DFT results

Compound & Symmetry & System & Theory & Electronic density of states near the Fermi level (within about 0.2 eV) [states/eV per atom] & Strain energy E$_s$ [meV/atom] & Average in-plane normal stress (+ tensile, − compressive) [GPa] \\
\hline
Hf$_2$GeN & P6$_3$/mmc, hexagonal & (0001) biaxial strain, ε = -2.4% & r²SCAN-L & 0.343 & 11.45 & -5.043 \\